Simulation summary

- LaCu2Si2 (lanthanum copper silicide) (I4/mmm, no. 139): DFT-PBEsol (remark: not checked against measurements) ballistic conductance per area (across the (001) plane) 0.508 ×10¹⁵ S/m², ballistic conductance per area (across the (100) plane) 0.491 ×10¹⁵ S/m², ballistic conductance per area (across the (110) plane) 0.465 ×10¹⁵ S/m², ballistic conductance per area (across the (101) plane) 0.493 ×10¹⁵ S/m², ballistic conductance per area (across the (111) plane) 0.471 ×10¹⁵ S/m², ballistic conductance per area (mean over all planes) 0.496 ×10¹⁵ S/m²
- CaCuSn (Imm2), r2SCAN structure, axes a < c < b: LAK ballistic conductance per area (across the (001) plane) 0.216 ×10¹⁵ S/m², ballistic conductance per area (across the (100) plane) 0.389 ×10¹⁵ S/m², ballistic conductance per area (across the (010) plane) 0.218 ×10¹⁵ S/m², ballistic conductance per area (across the (110) plane) 0.383 ×10¹⁵ S/m², ballistic conductance per area (across the (101) plane) 0.353 ×10¹⁵ S/m², ballistic conductance per area (across the (011) plane) 0.219 ×10¹⁵ S/m²
- YCoGe2 (yttrium cobalt germanide) (Cmcm, no. 63): DFT-PBEsol (remark: not checked against measurements) ballistic conductance per area (across the (111) plane) 0.667 ×10¹⁵ S/m², ballistic conductance per area (mean over all planes) 0.567 ×10¹⁵ S/m²
- ReCoB (rhenium cobalt boride) (Pnma, no. 62): DFT-HSE06 (remark: not checked against measurements; the lattice has imaginary phonons at 295 K in one or more functionals; this method has a lower state, which isn't used) ballistic conductance per area (across the (001) plane) 0.474 ×10¹⁵ S/m², ballistic conductance per area (across the (100) plane) 0.354 ×10¹⁵ S/m², ballistic conductance per area (across the (010) plane) 0.655 ×10¹⁵ S/m², ballistic conductance per area (across the (110) plane) 0.592 ×10¹⁵ S/m², ballistic conductance per area (across the (101) plane) 0.413 ×10¹⁵ S/m², ballistic conductance per area (across the (011) plane) 0.617 ×10¹⁵ S/m²